Computed values

| formula | system | method | remark | shortest distance from the molecule's Hf to an inhibitor's S [Å] | shortest distance from the molecule's Cl to the surface's W [Å] | height of the precursor's Hf above the undisturbed layer's top heavy atom [Å] | net Bader charge of the adsorbed molecule [e] |
|---|---|---|---|---|---|---|---|
| clean tungsten (110) surface | HfCl4 adsorbed on a full inhibitor layer of 1,2-ethanedithiol (bound by ethanedithiol → C2H4* + 2 S* + H2; 2.0 per nm²), 1.48 nm² cell | r2SCAN+rVV10 | the inhibitors move aside, over an unknown barrier | 2.68 | 2.51 | 1.8 | -0.10 |